Computed values

- AlGaP2 (P-4m2): WC (remark: doubtful: it includes the strain energy of another functional's geometry) energy of mixing ΔE_mix (reference states: AlP and GaP, both in space group F-43m) 3.863 meV per atom